DFT results

| compound | system | theory | remark | result |
|---|---|---|---|---|
| F-doped In2O3 (Ia-3, 4.17% of O sites substituted, 1.9×10²¹ cm⁻³) | without spin-orbit coupling, periodic arrangement of neutral dopant atoms, undoped bulk r2SCAN cell dimensions | r2SCAN | not checked against measurements | E_F relative to the CB edge (undoped host, equal number of excess electrons, jellium countercharge) 1.702 eV |
| heavily doped InP (F-43m) with 3.12% substitution of P by Te ([Te] = 6.1×10²⁰ cm⁻³) | neutral dopant repeated periodically, cell clamped at the dopant-free r2SCAN+rVV10 lattice, SO coupling ignored | LAK on r2SCAN geometries | not checked against measurements; the sampled k-points may miss some valleys | E_F relative to the CB edge (undoped host, equal number of excess electrons, jellium countercharge) 0.817 eV |
| GaN in the P63mc structure containing 9.2×10²⁰ oxygen impurities per cubic centimeter on 2.08% of the nitrogen lattice positions | without spin-orbit coupling, periodic arrangement of neutral dopant atoms, undoped bulk r2SCAN cell dimensions | LAK on r2SCAN geometries | not checked against measurements | rigid-band Fermi level above the CBM of the pristine host at the same electron density 1.134 eV; DOS(E_F) of the pristine host under equivalent rigid-band electron doping 1.7e+21 per eV per cm³ |
| In2O3 in the Ia-3 structure with 2.08% substitution of O by F (9.5×10²⁰ cm⁻³) | without spin-orbit coupling, periodic arrangement of neutral dopant atoms, undoped bulk r2SCAN cell dimensions | TASK on r2SCAN geometries | not checked against measurements | E_F relative to the CB edge (undoped host, equal number of excess electrons, jellium countercharge) 1.119 eV |
| R3m-phase InGaZnO4 doped on the In site at Si/(Si + In) = 11.1 at.% (1.4×10²¹ Si atoms/cm³) | crystalline, Ga and Zn in distinct layers, ordered neutral dopants, lattice constants fixed at pristine r2SCAN values, SOC neglected | HSE06 on r2SCAN geometries | not checked against measurements | rigid-band Fermi level above the CBM of the pristine host at the same electron density 1.329 eV; DOS(E_F) of the pristine host under equivalent rigid-band electron doping 2e+21 per eV per cm³ |
| bismuth-doped silicon (Fd-3m) with a substitutional dopant concentration of 7.7×10²⁰ cm⁻³ (1.56 at.%) | without spin-orbit coupling, periodic arrangement of neutral dopant atoms, undoped bulk r2SCAN cell dimensions | LAK on r2SCAN geometries | not checked against measurements | rigid-band Fermi level above the CBM of the pristine host at the same electron density 0.233 eV; DOS(E_F) of the pristine host under equivalent rigid-band electron doping 6.1e+21 per eV per cm³ |
| heavily doped SiGe (F-43m) with 3.12% substitution of Ge by P ([P] = 7.3×10²⁰ cm⁻³) | atomically ordered alloy, neutral dopants on a regular lattice, r2SCAN cell of the dopant-free crystal, SOC off | r2SCAN | not checked against measurements | rigid-band Fermi level above the CBM of the pristine host at the same electron density 0.234 eV; DOS(E_F) of the pristine host under equivalent rigid-band electron doping 4.9e+21 per eV per cm³ |
| Sc-substituted ZnO (P63mc, Zn-site dopant fraction 6.25%, dopant concentration 2.6×10²¹ cm⁻³) | without spin-orbit coupling, periodic arrangement of neutral dopant atoms, undoped bulk r2SCAN cell dimensions | HSE06 on r2SCAN geometries | not checked against measurements | E_F − E_CBM 1.788 eV |
| Nb-substituted ZnO (P63mc, Zn-site dopant fraction 2.78%, dopant concentration 1.2×10²¹ cm⁻³) | periodic array of neutral dopants, at the undoped r2SCAN lattice, site symmetry m, no spin-orbit coupling | TASK on r2SCAN geometries | not checked against measurements; another form is close in energy, and other methods may prefer it | rigid-band Fermi level above the CBM of the pristine host at the same electron density 1.139 eV; DOS(E_F) of the pristine host under equivalent rigid-band electron doping 2e+21 per eV per cm³ |
| InGaZnO4 (R3m) with Hf on 25% of the In sites (3.1×10²¹ cm⁻³) | crystal with Ga and Zn in separate layers, periodic array of neutral dopants, at the undoped r2SCAN lattice, no spin-orbit coupling | TASK on r2SCAN geometries | not checked against measurements | E_F relative to the CB edge (undoped host, equal number of excess electrons, jellium countercharge) 1.933 eV |
| R3m phase of InGaZnO4 with niobium impurities occupying 6.25% of the gallium lattice sites (7.7×10²⁰ per cm³) | layered Ga/Zn ordering, periodically repeated neutral impurities of C_s symmetry, r2SCAN lattice of the pure host crystal, spin-orbit coupling not included | TASK on r2SCAN geometries | not checked against measurements; another form is close in energy, and other methods may prefer it | E_F relative to the CB edge (undoped host, equal number of excess electrons, jellium countercharge) 0.925 eV |
| InP (F-43m) at 6.25% S occupancy of the P site (1.2×10²¹ S atoms per cm³) | neutral dopant repeated periodically, cell clamped at the dopant-free r2SCAN+rVV10 lattice, SO coupling ignored | TASK on r2SCAN geometries | not checked against measurements; the sampled k-points may miss some valleys | E_F relative to the CB edge (undoped host, equal number of excess electrons, jellium countercharge) 0.865 eV |
| Zr-substituted ZnO (P63mc, Zn-site dopant fraction 6.25%, dopant concentration 2.6×10²¹ cm⁻³) | without spin-orbit coupling, periodic arrangement of neutral dopant atoms, undoped bulk r2SCAN cell dimensions | LAK on r2SCAN geometries | not checked against measurements | E_F relative to the CB edge (undoped host, equal number of excess electrons, jellium countercharge) 2.400 eV |
| β-Ga2O3 (space group C2/m) doped with 1.6×10²¹ cm⁻³ Ta (4.17% substitution on the Ga sublattice) | neutral dopant in a periodic supercell, site coordinated by 6 O, undoped r2SCAN lattice parameters, without SOC | HSE06 on r2SCAN geometries | not checked against measurements | rigid-band Fermi level above the CBM of the pristine host at the same electron density 1.371 eV; DOS(E_F) of the pristine host under equivalent rigid-band electron doping 2.2e+21 per eV per cm³ |
| bismuth-doped silicon (Fd-3m) with a substitutional dopant concentration of 9.2×10²⁰ cm⁻³ (1.85 at.%) | without spin-orbit coupling, periodic arrangement of neutral dopant atoms, undoped bulk r2SCAN cell dimensions | TASK on r2SCAN geometries | not checked against measurements | E_F − E_CBM 0.270 eV |
| cubic SiC (3C, F-43m) doped with 4.5×10²⁰ cm⁻³ Bi (0.926% of the C sites) | without spin-orbit coupling, periodic arrangement of neutral dopant atoms, undoped bulk r2SCAN cell dimensions | LAK on r2SCAN geometries | not checked against measurements | rigid-band Fermi level above the CBM of the pristine host at the same electron density 0.295 eV; DOS(E_F) of the pristine host under equivalent rigid-band electron doping 2.4e+21 per eV per cm³ |
| In2O3 (Ia-3) with Cl on 2.08% of the O sites (9.5×10²⁰ cm⁻³) | periodic array of neutral dopants, at the undoped r2SCAN lattice, no spin-orbit coupling | HSE06 on r2SCAN geometries | not checked against measurements | rigid-band Fermi level above the CBM of the pristine host at the same electron density 1.201 eV; DOS(E_F) of the pristine host under equivalent rigid-band electron doping 1.5e+21 per eV per cm³ |
| heavily doped InP (F-43m) with 3.7% substitution of P by Te ([Te] = 7.3×10²⁰ cm⁻³) | neutral dopant repeated periodically, cell clamped at the dopant-free r2SCAN+rVV10 lattice, SO coupling ignored | LAK on r2SCAN geometries | not checked against measurements; the sampled k-points may miss some valleys | E_F relative to the CB edge (undoped host, equal number of excess electrons, jellium countercharge) 0.838 eV |
| β-Ga2O3 (C2/m) with Ce on 2.5% of the Ga sites (9.5×10²⁰ cm⁻³) | periodic array of neutral dopants, site beside 6 O, at the undoped r2SCAN lattice, no spin-orbit coupling | r2SCAN | not checked against measurements; dopant states pin the Fermi level, so the carrier count is an estimate | E_F − E_CBM 0.519 eV |
| Ti-doped In2O3 (Ia-3, 6.25% of In sites substituted, 1.9×10²¹ cm⁻³) | periodic supercell, dopant charge state q = 0, site next to 6 O, undoped r2SCAN cell parameters, site point group 2, SOC not included | r2SCAN | not checked against measurements; another form is close in energy, and other methods may prefer it | rigid-band Fermi level above the CBM of the pristine host at the same electron density 1.691 eV; DOS(E_F) of the pristine host under equivalent rigid-band electron doping 2.4e+21 per eV per cm³ |
| In-substituted ZnO (P63mc, Zn-site dopant fraction 2.78%, dopant concentration 1.2×10²¹ cm⁻³) | without spin-orbit coupling, periodic arrangement of neutral dopant atoms, undoped bulk r2SCAN cell dimensions | TASK on r2SCAN geometries | not checked against measurements | rigid-band Fermi level above the CBM of the pristine host at the same electron density 1.139 eV; DOS(E_F) of the pristine host under equivalent rigid-band electron doping 2e+21 per eV per cm³ |
| R3m-phase InGaZnO4 doped on the O site at F/(F + O) = 2.78 at.% (1.4×10²¹ F atoms/cm³) | crystal with Ga and Zn in separate layers, periodic array of neutral dopants, site beside 1 Ga and 3 Zn, at the undoped r2SCAN lattice, site symmetry m, no spin-orbit coupling | HSE06 on r2SCAN geometries | not checked against measurements; another form is close in energy, and other methods may prefer it | E_F relative to the CB edge (undoped host, equal number of excess electrons, jellium countercharge) 1.374 eV |
| SnO2 (P42/mnm) doped on the Sn site at an atomic ratio Mo/(Mo+Sn) of 6.25% (1.7×10²¹ cm⁻³) | without spin-orbit coupling, periodic arrangement of neutral dopant atoms, undoped bulk r2SCAN cell dimensions | r2SCAN | not checked against measurements; dopant states pin the Fermi level, so the carrier count is an estimate | E_F − E_CBM 0.198 eV |
| InAs (F-43m) with Te on 3.12% of the As sites (5.6×10²⁰ cm⁻³) | periodic array of neutral dopants, at the undoped r2SCAN+rVV10 lattice, no spin-orbit coupling | LAK on r2SCAN geometries | not checked against measurements | rigid-band Fermi level above the CBM of the pristine host at the same electron density 1.183 eV; DOS(E_F) of the pristine host under equivalent rigid-band electron doping 3.2e+21 per eV per cm³ |
| Nb-doped In2O3 (Ia-3, 6.25% of In sites substituted, 1.9×10²¹ cm⁻³) | periodic supercell, dopant charge state q = 0, site next to 6 O, undoped r2SCAN cell parameters, site point group 2, SOC not included | LAK on r2SCAN geometries | not checked against measurements; another form is close in energy, and other methods may prefer it | rigid-band Fermi level above the CBM of the pristine host at the same electron density 1.654 eV; DOS(E_F) of the pristine host under equivalent rigid-band electron doping 2.4e+21 per eV per cm³ |
| ZnO in the P63mc structure containing 8.8×10²⁰ zirconium impurities per cubic centimeter on 2.08% of the zinc lattice positions | without spin-orbit coupling, periodic arrangement of neutral dopant atoms, undoped bulk r2SCAN cell dimensions | r2SCAN | not checked against measurements | E_F relative to the CB edge (undoped host, equal number of excess electrons, jellium countercharge) 1.481 eV |
| Si3Ge (P-4m2) doped with 3.8×10²⁰ cm⁻³ phosphorus (3.12% of the Ge sites) | atomically ordered alloy, neutral dopants on a regular lattice, r2SCAN cell of the dopant-free crystal, SOC off | r2SCAN | not checked against measurements; the sampled k-points may miss some valleys | E_F − E_CBM 0.295 eV |
| H-substituted ZnO (P63mc, O-site dopant fraction 2.78%, dopant concentration 1.2×10²¹ cm⁻³) | periodic impurity array (q = 0), undoped r2SCAN latt. params., site sym. 3m, w/o SOC | LAK on r2SCAN geometries | not checked against measurements; another form is close in energy, and other methods may prefer it | E_F − E_CBM 0.957 eV |
| SiGe (F-43m) with P on 3.12% of the Si sites (7.3×10²⁰ cm⁻³) | ordered alloy, periodic array of neutral dopants, at the undoped r2SCAN lattice, no spin-orbit coupling | r2SCAN | not checked against measurements | rigid-band Fermi level above the CBM of the pristine host at the same electron density 0.234 eV; DOS(E_F) of the pristine host under equivalent rigid-band electron doping 4.9e+21 per eV per cm³ |
| 3C-SiC (F-43m) containing 3.0×10²¹ cm⁻³ of substitutional Sb_C (6.25% of the C sublattice) | without spin-orbit coupling, periodic arrangement of neutral dopant atoms, undoped bulk r2SCAN cell dimensions | TASK on r2SCAN geometries | not checked against measurements | E_F relative to the CB edge (undoped host, equal number of excess electrons, jellium countercharge) 1.040 eV |
| GaAs (F-43m) with Si on 3.7% of the Ga sites (8.1×10²⁰ cm⁻³) | periodic array of neutral dopants, at the undoped r2SCAN lattice, no spin-orbit coupling | r2SCAN | not checked against measurements; the sampled k-points may miss some valleys | E_F − E_CBM 0.780 eV |
| SnO2 (P42/mnm) doped on the Sn site at an atomic ratio Sb/(Sb+Sn) of 4.17% (1.1×10²¹ cm⁻³) | without spin-orbit coupling, periodic arrangement of neutral dopant atoms, undoped bulk r2SCAN cell dimensions | HSE06 on r2SCAN geometries | not checked against measurements | rigid-band Fermi level above the CBM of the pristine host at the same electron density 1.317 eV; DOS(E_F) of the pristine host under equivalent rigid-band electron doping 1.7e+21 per eV per cm³ |